Computed values

crystal & system & method & remark & quadrupole coupling C_Q of ¹⁷O [MHz] \\
\hline
amorphous-phase InGaZnO₄ & O atom (bonded to 2 Ga and 1 Zn; 2.87 Å from the defect) at an O vacancy holding one H (charge -1; as H on metal; the missing O was bonded to 1 In, 1 Ga and 2 Zn; nearest metals Ga at 2.0 Å, In at 2.1 Å, Zn at 2.3 Å, Zn at 2.4 Å and In at 3.6 Å) & LAK on r2SCAN geometries & such values missed their lab check; a learned potential made the glass; it may ionize in a larger cell; metals trap two of the electrons, and in HSE06 such forms are almost never as stable as charge +1; the sign means little, as η is near 1 & -3.70 \\